Computed values

* Al2O5Sr2 (Pbca, no. 61), gap: HSE06, wavelength: 589, thickness: 500: r2SCAN with independent particles and HSE06's gap, at long wavelengths index of refraction n(λ → ∞) at the independent-particle level 1.71, zero-frequency birefringence at the independent-particle level 0.017
* CuNbO3 (C2/m, no. 12), gap: HSE06, wavelength: 589, thickness: 500: r2SCAN with independent particles and HSE06's gap, at long wavelengths index of refraction n(λ → ∞) at the independent-particle level 2.262, zero-frequency birefringence at the independent-particle level 0.205
* melilite-type Ba2Ge2O7Zn, gap: HSE06, wavelength: 589, thickness: 500: r2SCAN with independent particles and HSE06's gap, at long wavelengths index of refraction n(λ → ∞) at the independent-particle level 1.74, zero-frequency birefringence at the independent-particle level 0.028; vs experimental value: refractive index = 1.752 (at 589 nm, middle principal value)
* α-germanium selenide, gap: HSE06, wavelength: 589, thickness: 500: r2SCAN+D4 with independent particles and HSE06's gap, at long wavelengths index of refraction n(λ → ∞) at the independent-particle level 3.44, zero-frequency birefringence at the independent-particle level 0.088; vs experimental value: refractive index = 4.25 (at 589 nm)
* HfH2Te (R3m), gap: HSE06, wavelength: 1550, thickness: 500: r2SCAN+rVV10 with independent particles and HSE06's gap, at long wavelengths index of refraction n(λ → ∞) at the independent-particle level 3.995, zero-frequency birefringence at the independent-particle level 0.582
* Ag3O4Sb (P4122, no. 91), gap: HSE06, wavelength: 589, thickness: 500: r2SCAN with independent particles and HSE06's gap, at long wavelengths index of refraction n(λ → ∞) at the independent-particle level 2.29, zero-frequency birefringence at the independent-particle level 0.012
* Al2Cd3Ge3O12 garnet, gap: HSE06, wavelength: 589, thickness: 500: r2SCAN with independent particles and HSE06's gap, at long wavelengths index of refraction n(λ → ∞) at the independent-particle level 1.86, zero-frequency birefringence at the independent-particle level 0.000; vs experimental value: refractive index = 1.908 (at 589 nm)
* cesium pentatitanate (C2/m, no. 12), gap: own, wavelength: 589, thickness: 500: r2SCAN with independent particles and r2SCANh's gap, at long wavelengths index of refraction n(λ → ∞) at the independent-particle level 1.99, zero-frequency birefringence at the independent-particle level 0.117